Computed values

crystal & symmetry & system & method & remark & result \\
\hline
GeSiS3 & P21/c & S on Ge's site & r²SCAN+rVV10 with HSE06 band edges & further charges may be stable & free-to-bound emission linewidth at 300 K (electron capture in charge state -3) 0.34 eV \\
Nd$_{4}$Na$_{5}$Si$_{4}$O$_{16}$F & I$\bar{4}$, #82 & V$_{\mathrm{F}}$ & r²SCAN with HSE06 band edges & further charges may be stable & 300 K emission peak width (FWHM) for capture of a VBM hole by the 0 charge state 0.72 eV \\
Ti$_{2}$O$_{9}$P$_{2}$ & P$\bar{1}$, #2 & S$_{\mathrm{O}}$, 2i site at (0.13, 0.78, 0.98) & r²SCAN with HSE06 band edges & - & free-to-bound emission linewidth at 300 K (electron capture in charge state +1) 0.70 eV \\
4H-SiC & P63mc & Ti on Si's site, site 2a at 0 0 0 & hybrid DFT (HSE06) & - & 300 K emission peak width (FWHM) for capture of a VBM hole by the -1 charge state 0.49 eV \\
TiScSbO$_{6}$ & P$\bar{3}$1c, #163 & Ti$_{\mathrm{Sb}}$ & r²SCAN with HSE06 band edges & further charges may be stable & free-to-bound emission linewidth at 300 K (electron capture in charge state 0) 0.68 eV \\
AgRbSe$_{4}$ & P2$_{1}$2$_{1}$2$_{1}$, #19 & Cl$_{\mathrm{Se}}$, crystallographic site 4a located at 0.19, 0.86, 0.1 & r²SCAN+rVV10 with HSE06 band edges & - & free-to-bound emission linewidth at 300 K (electron capture in charge state 0) 0.41 eV \\
3C-AlN & - & N$_{\mathrm{Al}}$ & r²SCAN with HSE06 band edges & - & 300 K emission peak width (FWHM) for capture of a VBM hole by the 0 charge state 0.66 eV \\
MoW$_{7}$Se$_{16}$ & P$\bar{6}$m2, #187 & V$_{\mathrm{Se}}$, Wyckoff position 6n (0.5, 0.5, 0.37) & r²SCAN+rVV10 with HSE06 band edges & - & 300 K emission peak width (FWHM) for capture of a VBM hole by the -1 charge state 0.18 eV \\
InZn$_{3}$AgS$_{5}$ & P1, #1 & Mn$_{\mathrm{Zn}}$, crystallographic site 1a located at 0.5, 0.94, 0.79 & r²SCAN with HSE06 band edges & - & free-to-bound emission linewidth at 300 K (electron capture in charge state +1) 0.24 eV \\
AgCuAl2O4 & P-6m2 & Al on Cu's site & r²SCAN with HSE06 band edges & further charges may be stable & free-to-bound emission linewidth at 300 K (electron capture in charge state +2) 0.37 eV \\
NdBa$_{2}$SbO$_{6}$ & R$\bar{3}$, #148 & Mg$_{\mathrm{Nd}}$ & r²SCAN with HSE06 band edges & - & free-to-bound emission linewidth at 300 K (electron capture in charge state 0) 0.65 eV \\
Sr4Se3S & P4/mmm & N on S's site & r²SCAN+rVV10 with HSE06 band edges & - & free-to-bound emission linewidth at 300 K (electron capture in charge state 0) 0.47 eV \\
Sc$_{2}$SrS$_{4}$ & Pnma, #62 & S$_{\mathrm{i}}$ & r²SCAN with HSE06 band edges & further charges may be stable & 300 K emission peak width (FWHM) for capture of a VBM hole by the -2 charge state 0.53 eV \\
SnTiO$_{4}$ & Cm, #8 & V$_{\mathrm{O}}$, crystallographic site 2a located at 0.12, 0, 0.78 & r²SCAN with HSE06 band edges & further charges may be stable & 300 K emission peak width (FWHM) for capture of a VBM hole by the +1 charge state 0.64 eV \\
Tb$_3$CuSiSe$_7$ & #173 & silicon vacancy & r²SCAN with HSE06 band edges & further charges may be stable & 300 K emission peak width (FWHM) for capture of a VBM hole by the -4 charge state 0.20 eV \\
Cu$_{3}$PS$_{4}$ & Pmn2$_{1}$, #31 & Mg$_{\mathrm{Cu}}$, crystallographic site 2a located at 0, 0.15, 0 & r²SCAN with HSE06 band edges & further charges may be stable & 300 K emission peak width (FWHM) for capture of a VBM hole by the -1 charge state 0.38 eV \\
C-type Y$_{2}$O$_{3}$ & - & Sr$_{\mathrm{Y}}$, crystallographic site 8a located at 0, 0, 0 & DD-RSH-CAM & further charges may be stable & free-to-bound emission linewidth at 300 K (electron capture in charge state 0) 0.71 eV \\
CuLa$_{3}$SiS$_{7}$ & P6$_{3}$, #173 & Cu$_{\mathrm{La}}$ & r²SCAN with HSE06 band edges & further charges may be stable & free-to-bound emission linewidth at 300 K (electron capture in charge state -1) 0.30 eV \\
Al$_{2}$La$_{4}$O$_{9}$ & P2$_{1}$/c, #14 & Al$_{\mathrm{i}}$ & r²SCAN with HSE06 band edges & further charges may be stable & 300 K emission peak width (FWHM) for capture of a VBM hole by the +1 charge state 0.66 eV \\
Sr2ZnSi2O7 & P-421m & Nd on Sr's site & r²SCAN with HSE06 band edges & further charges may be stable & 300 K emission peak width (FWHM) for capture of a VBM hole by the 0 charge state 0.67 eV \\
tetragonal TiMg$_{2}$O$_{4}$ & - & Ti$_{\mathrm{Mg}}$, crystallographic site 4a located at 0, 0.25, 0 & r²SCAN with HSE06 band edges & - & 300 K emission peak width (FWHM) for capture of a VBM hole by the +1 charge state 0.64 eV \\
GeAt$_{4}$O$_{12}$ & P$\bar{1}$, #2 & H$_{\mathrm{i}}$ & r²SCAN with HSE06 band edges & - & 300 K emission peak width (FWHM) for capture of a VBM hole by the 0 charge state 0.65 eV \\
zircon-type VLuO$_{4}$ & - & N$_{\mathrm{O}}$ & r²SCAN with HSE06 band edges & - & 300 K emission peak width (FWHM) for capture of a VBM hole by the -1 charge state 0.61 eV \\
NaBH$_{4}$ & P4$_{2}$/nmc, #137 & Ge$_{\mathrm{B}}$ & r²SCAN with HSE06 band edges & - & 300 K emission peak width (FWHM) for capture of a VBM hole by the -1 charge state 0.83 eV \\